| formula | symmetry | case | method | remark | result | experiment |
|---|---|---|---|---|---|---|
| In₂B₄SbAs₅ | No. 8 | - | PBEsol | - | formation energy per atom 0.19 eV atom⁻¹ | - |
| Ba₄Zn₆TlGaSn₈ | No. 121 | - | r²SCAN | - | D(E) averaged from about 0.4 eV below to about 0.4 eV above E_F 0.259 states/eV per atom; mixing energy relative to Ba₂Zn₃GaSn₄ and Ba₂Zn₃TlSn₄ in the P-4m2 structure -2.502 meV atom⁻¹ | - |
| HgSbP (11-20) surface | No. 156 | t_film = 3.8 Å | r²SCAN | - | ionisation energy 4.79 eV | - |
| Hg₂SnSiP₄ | No. 82 | As incorporated on the P sublattice, 1/16 substitution | PET-OMat-S (machine-learned potential) | - | substitution energy 0.09 eV | - |
| LiMnPt2Sn2 | P-4m2 | - | PBEsol+DMFT | - | maximum PM-phase persistent d-shell moment 3.846 Bohr magnetons; largest instantaneous d-shell magnetic moment 3.956 Bohr magnetons | - |
| La₂W₃O₁₂ | No. 15 | - | vdW-DF2 | doubtful: it includes the strain energy of another functional's geometry | formation energy per atom -2.95 eV atom⁻¹ | formation enthalpy = -4540 kJ/mol |
| Hf₂Nb₂CN₃ | No. 10 | neutral B in an interstitial position, supercell of 32 atoms | r2SCAN+SOC | - | D(E) averaged from about 0.4 eV below to about 0.4 eV above E_F 0.302 states/eV per atom | - |
| Zr₂TiAl₃ | No. 194 | - | EAM (force field) | - | G_VRH 26.97 GPa; E_VRH 74.55 GPa; elastic constant C11 146.6 GPa; elastic constant C12 87.24 GPa; elastic constant C13 83.92 GPa; elastic constant C33 144.6 GPa | - |
| Mn₅Ni (10-10) surface | No. 189 | t_film = 14.8 Å | PBEsol | doubtful | magnetic moment 0.49 μB/atom | - |
| CrP (100) surface | No. 109 | t_film = 7.5 Å | r²SCAN | doubtful: it includes the strain energy of another functional's geometry | surface energy 1.97 J/m2 | - |
| CrRu2Zn | P4/mmm | (110) surface, 8.1 Å film | LDA | - | D(E) averaged from about 0.2 eV below to about 0.2 eV above E_F 0.973 states/eV per atom | - |
| Cr₂O₃ (010) surface | No. 71 | t_film = 5.8 Å | HSE06 | not the ground state | magnetic moment 1.20 μB/atom | - |
| MnAu₁₄Ge | No. 38 | neutral Au vacancy (site 5 of 7), 32-site supercell, all Δμ = 0 relative to the elemental phases | r²SCAN | - | E_form 0.29 eV | - |
| CuGaSTe (010) surface | No. 9 | t_film = 4.0 Å | HSE06 | - | calculated direct band gap 2.892 eV | - |
| TaRuRh₂ | No. 63 | - | HSE06 | - | average volume per atom 14.3 Å^3/atom | - |
| CaAu₂AgAl₂ (11-20) surface | No. 164 | t_film = 11.1 Å | PBEsol | - | vacuum work function 4.26 eV | - |
| Ti₂Cr₂CN₃ (11-20) surface | No. 166 | t_film = 5.9 Å | MACE-MPA-0 (machine-learned potential) | - | surface energy 2.27 J/m2 | - |
| AgTeSe₄ (110) surface | No. 13 | t_film = 4.0 Å | PBEsol | - | mean nearest-neighbour (NN) spacing 2.450 angstrom; distance between the top and bottom atomic planes of the slab 1.827 angstrom; shortest interatomic distance 2.336 angstrom | - |
| Ta₄ScV₇ | No. 20 | intermediate pair | TPSS | doubtful: it includes the strain energy of another functional's geometry | energy change ΔE on forming the pair from isolated defects -0.305 eV | - |
| Ca₂AuGa | No. 123 | neutral Ca vacancy, supercell of 32 atoms | SCAN+rVV10 | - | D(E) averaged from about 0.4 eV below to about 0.4 eV above E_F 0.525 states/eV per atom | - |
| In₃GaN₂As₂ (010) surface | No. 8 | t_film = 5.7 Å | r²SCAN | - | surface energy 0.77 J/m2 | - |
| RbCrF₆ (11-20) surface | No. 148 | t_film = 11.3 Å | PBEsol | - | highest spin magnetic moment among all atomic sites 0.893 Bohr magnetons | - |
| Sr₃AsSb | No. 59 | Te incorporated on the As sublattice, 1/6 substitution | r²SCAN | - | net spin magnetisation per cell 0.997 Bohr magnetons; highest spin magnetic moment among all atomic sites 0.025 Bohr magnetons | - |
| Sr₄PbO₅ | No. 79 | neutral Sr-on-Pb antisite defect, 40-site supercell, all Δμ = 0 relative to the elemental phases | PBEsol | - | E_form -3.33 eV | - |
| Ni3AgSn2Bi | Cm | (010) surface, 10.4 Å film | LDA | - | calculated electronic band gap 0.00 eV | - |
| MoVSe₄ | No. 51 | neutral Se vacancy (next to 1 Mo and 2 V), supercell of 24 atoms | LDA | - | D(E) averaged from about 0.4 eV below to about 0.4 eV above E_F 0.583 states/eV per atom; highest spin magnetic moment among all atomic sites 0.003 Bohr magnetons | - |
| H₄CdCN₂OCl₂ | No. 2 | P incorporated on the O sublattice, 1/4 substitution | revM06 | doubtful | calculated largest energy gap near the Fermi level 3.680 eV | - |
| MgCuP | P63mc | (10-10) surface, 10.2 Å film | HSE06 | - | ionisation energy 4.24 eV | - |
| Hf₆ZnSn₂ | - | (10-10) surface slab, film thickness ~13 Å, plane indexed on the ordered lattice, In replacing the outermost Sn atoms | r²SCAN | - | calculated electronic band gap 0.00 eV | - |
| Ba₃SiO₅ | No. 140 | - | B3PW91 | - | calculated largest energy gap near the Fermi level 5.344 eV; calculated ε(lowest unoccupied) − ε(highest occupied) 5.344 eV | - |
| Pb₄SnS₃Se₂ | No. 8 | - | r²SCAN | doubtful | electron band mass 0.22 m_e | - |
| TiNi₄Cu | No. 216 | Mo incorporated on the Ti sublattice, 1/4 substitution | r²SCAN | - | D(E) averaged from about 0.4 eV below to about 0.4 eV above E_F 0.734 states/eV per atom | - |